Formula & Space group & Theory & Result \\
\hline
rhombohedral Al$_{5}$In$_{2}$Sb$_{6}$As & R3m, No. 160 & r²SCAN & median photon energy hν for optical transitions 3.819 eV \\
cubic InSc$_{3}$ & Pm-3m, No. 221 & SCAN & D(E) averaged from about 0.2 eV below to about 0.2 eV above E$_{F}$ 1.872 states/eV per atom; mean Fermi velocity ⟨v$_{F}$⟩ 1.786 10⁵ m/s \\